LAK run on CsLiCdTeSe in C2221, #20 (remark: doubtful: the cell isn't fully relaxed) finished: volume = 33.1 Å³ per atom
BEEF-vdW run on Sr2SnPbSi in Pm, #6, same cell size and shape as Sr2SnSiGe finished: density of states within about 0.2 eV of the Fermi level = 0.341 states/eV per atom
N12 run on MgCdZn2O4 in R3m, #160 finished: electron effective mass = 0.22 electron masses
r2SCAN run on Mg5HgO6 in P2/m, #10 finished: volume = 10.2 Å³ per atom
r2SCAN run on Ta2Mo3VC3 in P3m1, #156, same cell size and shape as Ta2Nb3VC3 finished: phonon-limited resistivity at 300 K = 39.1 μΩ cm
SG4 run on FeCu2Ga4 in I4/mmm, #139, under biaxial strain of -1% in the (100) plane finished: volume = 13.6 Å³ per atom
r2SCAN run on VIrGe in F-43m, #216 finished: lowest optical phonon at the zone centre (negative if imaginary) = 218.9 cm⁻¹, mean lattice thermal conductivity at 300 K = 33.58 W/(m K), mean lattice thermal conductivity at 300 K with a single isotope of each element = 34.50 W/(m K)
r2SCAN run on K2H6SiO6 in R-3, #148 finished: formation energy = -1.64 eV per atom